## clean Ge(001)-(2×1), reaction SiH2I2(g) → SiH2I* + I* (dissociative adsorption; the two halves go to facing atoms of two dimer rows) at whichever two nearby dimer atoms give the lowest path (bare Ge and bare Ge), 2.56 nm² cell
r2SCAN+rVV10 results
Si-Ge bond length of the newly formed bond in the product: 2.39 Å
I-Ge bond length of the newly formed bond in the product: 2.60 Å